Calculated properties

formula; space group; case; theory; remark; formation energy E_f [eV]
TiNbWAl9; No. 8; neutral missing aluminum atom (next to 8 Al, 3 Nb and 1 Ti), 36-atom simulation cell, with respect to the elemental phases; PET-OMat-S (machine-learned potential); -; 2.0
NbW3Se4Te4; No. 156; neutral tungsten-on-selenium antisite (site 2 of 4), 36-atom simulation cell, with respect to the elemental phases; HSE06; doubtful: it includes the strain energy of another functional's geometry; 5.6